Simulation summary

compound	symmetry	case	theory	remark	result
Ca5Pd4Ag	#123	-	SG4	doubtful: it includes the strain energy of another functional's geometry	formation energy -0.5 eV/atom
K2UO4	I4/mmm	V substituting for U, 1 in 5	PBEsol+U	-	net spin moment of the cell 1 μB; largest spin moment on one atom 0.132 μB